DFT results

Calculations on MnRuCo$_2$Pb$_2$ (P$\bar{3}$m1) ([1$\bar{1}$00] axis strained uniaxially by +1.5%) with PBEsol yield a near-Fermi-level density of states (DOS, window half-width ≈ 0.2 eV) of 0.575 states/eV per atom, a degree of spin polarisation around E$_F$ of 20.98 % and a largest atomic spin magnetic moment of 3.514 μB.
Calculations on W4Mo (Fmmm) (-1% biaxial strain in the (100) plane) with PBE yield a near-Fermi-level density of states (DOS, window half-width ≈ 0.2 eV) of 0.498 states/eV per atom, a total energy per atom referenced to zero strain of 5.369 meV/atom and a direction-averaged in-plane stress σ$_{ip}$ (positive for tension) of -5.226 GPa.